First-principles data

beta-Si3N4 (P63/m), interstitial C, net spin 1 μB at charge +3 and 0 μB at charge +2, in a metastable form at charge +2 by r²SCAN (remark: from an extrapolated curve; such barriers missed their lab check, and real ones can be far lower) => Marcus capture barrier (electron capture at charge +3) 1.91 eV, Marcus capture barrier (hole capture at charge +2) 0.38 eV
IGZO (InGaZnO4) (P2/m, monoclinic), complex of an Al-on-Ga substitution and a native O interstitial, Ga and Zn ordered in rows, charge +2, atom: Al with 5 O at 1.77 to 1.99 Å, part of the defect by r2SCAN ΔSCF (remark: such values missed their lab check, which had only other elements) => core-level Al 2p binding-energy shift (relative to Al on Ga's site at charge 0) 1.16 eV, initial-state part of the Al 2p shift (relative to Al on Ga's site at charge 0) 1.13 eV, final-state (screening) part of the Al 2p shift (relative to Al on Ga's site at charge 0) 0.03 eV
amorphous In-Ga mixed oxide with a molar In-to-Ga ratio of 1:2, O atom (bonded to 1 In and 2 Ga; 3.34 Å from the defect) at interstitial H (charge +1; as a hydroxyl; nearest metals Ga at 2.4 Å, Ga at 2.5 Å, In at 2.6 Å, In at 2.9 Å and In at 3.1 Å) by HSE06 on r2SCAN geometries (remark: such values missed their lab check; a learned potential made the glass) => quadrupole coupling C_Q of ¹⁷O 5.18 MHz
interstitial molecular O2 in amorphous Ga2O3, at a void-edge site hosting molecular O2 (S = 1) at q = 0, neither O coordinated to a metal, EF = EC, O2 gas reference by HSE (remark: a learned potential made the glass; not checked against measurements, and a related check on crystals missed; without dispersion; one site in one model) => formation energy (charge 0) 0.93 eV, formation energy (charge -1) -0.52 eV, formation energy (charge -2) -1.60 eV